DFT results

Q: What does HISS give for NiCu (Pm-3m, no. 221) (remark: without LO-TO splitting)?
A: The top optical phonon is 265 cm⁻¹.

Q: What does PET-OMat-S (machine-learned potential) give for NiCo5 (P2/m, no. 10) (remark: without LO-TO splitting)?
A: The top optical phonon is 263 cm⁻¹.

Q: What does DFT (PBEsol) give for Ag2Ni5 (I4/mmm) (remark: without LO-TO splitting)?
A: The top optical phonon is 277 cm⁻¹.

Q: What does PET-OMAD-S (machine-learned potential) give for TaMoRhPt (Pmmm, no. 47) (remark: without LO-TO splitting)?
A: The top optical phonon is 214 cm⁻¹.

Q: What does DFT (PBEsol) give for CaScAg2Pb2 (P-3m1, no. 164) (remark: without LO-TO splitting)?
A: The top optical phonon is 205 cm⁻¹.

Task: estimate the DFT (r2SCAN) result for AgCdScSe3 (Cm) (remark: without LO-TO splitting).
Answer: top optical phonon 291 cm⁻¹

Q: What does DFT (PBEsol) give for Hf2ZnN (P63/mmc) (at 1.5 GPa) (remark: without LO-TO splitting)?
A: The top optical phonon is 563 cm⁻¹.

Q: What does SOGGA give for Hf3TaP (Pm-3m) (remark: without LO-TO splitting)?
A: The top optical phonon is 539 cm⁻¹.

Task: estimate the DFT (r2SCAN) result for In4AlP5 (I-4) (remark: without LO-TO splitting).
Answer: top optical phonon 410 cm⁻¹

Q: What does DFT (r2SCAN) give for SrMgAsO4F (C2/c, no. 15) (on the lattice of CaMgAsO4F) (remark: without LO-TO splitting)?
A: The top optical phonon is 886 cm⁻¹.

Task: estimate the r2SCAN+D3(BJ) result for ThOHCl (R-3m, no. 166) (remark: without LO-TO splitting).
Answer: top optical phonon 1328 cm⁻¹

Q: What does DFT (PBEsol) give for CdInPSe (R3m) (remark: without LO-TO splitting)?
A: The top optical phonon is 302 cm⁻¹.

Task: estimate the DFT (PBEsol) result for MgZrPdAl (F-43m, no. 216) (remark: without LO-TO splitting).
Answer: top optical phonon 303 cm⁻¹

Task: estimate the DFT (PBEsol) result for Bi3O4Cl (P4/mmm) (on the lattice of Bi3O4Br) (remark: without LO-TO splitting).
Answer: top optical phonon 485 cm⁻¹

Q: What does DFT (PBEsol) give for LuRuZn2 (I4/mmm) (remark: without LO-TO splitting)?
A: The top optical phonon is 208 cm⁻¹.

Q: What does PET-OMat-S (machine-learned potential) give for MgHg3S2Se2 (Fmm2, no. 42) (remark: without LO-TO splitting)?
A: The top optical phonon is 314 cm⁻¹.

Q: What does EAM (force field) give for CuAl (P6/mmm, no. 191) (remark: without LO-TO splitting)?
A: The top optical phonon is 312 cm⁻¹.

Task: estimate the PET-OMAD-S (machine-learned potential) result for GaPS2TeSe (P1, no. 1) (remark: without LO-TO splitting).
Answer: top optical phonon 499 cm⁻¹

Q: What does hybrid DFT (HSE06) give for NiCu2 (I4/mmm, no. 139) (-0.8% uniaxial strain along [110]) (remark: without LO-TO splitting)?
A: The top optical phonon is 243 cm⁻¹.

Q: What does MACE-MPA-0 (machine-learned potential) give for PtNiCoAl3 (P4mm, no. 99) (remark: without LO-TO splitting)?
A: The top optical phonon is 341 cm⁻¹.

Task: estimate the MACE-MPA-0 (machine-learned potential) result for MgTiIrGa (F-43m, no. 216) (remark: without LO-TO splitting).
Answer: top optical phonon 348 cm⁻¹

Task: estimate the rVV10 result for Ca2In2S5 (P-3m1) (+1.6% biaxial strain in the (0001) plane, other dimensions held) (remark: without LO-TO splitting).
Answer: top optical phonon 381 cm⁻¹

Q: What does r2SCAN+D3(BJ) give for HfZrS2Te2 (Cm, no. 8) (+2% biaxial strain in the (100) plane, other dimensions held) (remark: without LO-TO splitting)?
A: The top optical phonon is 298 cm⁻¹.

Q: What does vdW-DF2 give for B2 IrAl (Pm-3m) (remark: without LO-TO splitting)?
A: The top optical phonon is 243 cm⁻¹.